Simulation summary

bixbyite indium oxide (Ia-3), complex of a Mg atom occupying an In lattice site and a Sn atom occupying an In lattice site, charge +1, spin 1/2, on the In site with 6 O at a mean 2.18 Å and the In site with 6 O at a mean 2.19 Å, about C1 symmetry, nucleus: In with 5 O at 2.09 to 2.19 Å, 2.6 Å from the atom with the most spin by PBEsol on HSE06 geometries -> e²Qq/h of ¹¹⁵In -115 MHz, integrated spin magnetization in the atom's Voronoi volume 0.000 electrons